Computed values

Within HSE, the (110) face of yttrium chromate(V) (YCrO4) in I4_1/amd (5.0 Å thin film) (remark: doubtful: this k-mesh is coarse for a metal) is found to have an E_vac − E_VBM of 7.1 eV.